DFT results

compound, functional, remark, forward barrier from the local minimum just before the transition state [eV], reverse barrier from the local minimum just after the transition state [eV]
the reaction CCHCHCHC* → CHCHC* + CHC* on Ru(10-11), non-spin-polarized r2SCAN+rVV10//rev-vdW-DF2, the same calculation in rev-vdW-DF2 missed its lab check; these minima needn't be the lowest, 1.102, 0.481
reaction NH* + O* → OH* + N* on Mo(110), non-spin-polarized r2SCAN+rVV10//rev-vdW-DF2, the same calculation in rev-vdW-DF2 missed its lab check; these minima needn't be the lowest, 1.599, 0.654
reaction NH3* + F* → NH2* + HF* on β-Mo2N(001), non-spin-polarized r2SCAN+rVV10//rev-vdW-DF2 in VASP, the same calculation in rev-vdW-DF2 missed its lab check; these minima needn't be the lowest, 1.489, 0.045
decomposition of *CHCC to *CH and *C2 over RhAl(110), non-spin-polarized r2SCAN+rVV10//rev-vdW-DF2, the same calculation in rev-vdW-DF2 missed its lab check; these minima needn't be the lowest, 1.182, 0.614
decomposition of surface-bound CHC(C)OH to surface-bound CHC(C)O and hydrogen adatom on Cu(111), non-spin-polarized r2SCAN+rVV10//rev-vdW-DF2 in VASP, the same calculation in rev-vdW-DF2 missed its lab check; these minima needn't be the lowest, 1.782, 0.952
CH3CNCH3 dissociation into CH3NCCH2 and H on Al3Sc(111), non-spin-polarized r2SCAN+rVV10//rev-vdW-DF2, the same calculation in rev-vdW-DF2 missed its lab check; these minima needn't be the lowest, 0.885, 0.772
decomposition of surface-bound Al(CH3)2Cl to surface-bound Al(CH3)2 and chlorine adatom on Rh(211), non-spin-polarized r2SCAN+rVV10//rev-vdW-DF2, the same calculation in rev-vdW-DF2 missed its lab check; these minima needn't be the lowest, 0.056, 0.153